Hg2Cd4S3Se3 [#156], (0001)-plane biaxial strain: +1.6% / B3LYP / calculated band gap 1.20 eV
ordered Cd0.5Zn0.5S [#115], (110)-plane biaxial strain: +1.6% / HSE06@PBE / calculated band gap 2.38 eV
Ni / r2SCAN / elastic Debye temperature 515.4 K [lab value: Debye temperature 375 K (fcc, mean value)]
Sr2ScIn3O8 [R-3m] / HSE06 / density 5.528 g/cm³ / mean distance to the nearest neighbour 2.194 Å / lattice constant a 6.680 Å / lattice constant c 16.15 Å / mean distance from the Sc site to its 6 nearest neighbours 2.152 Å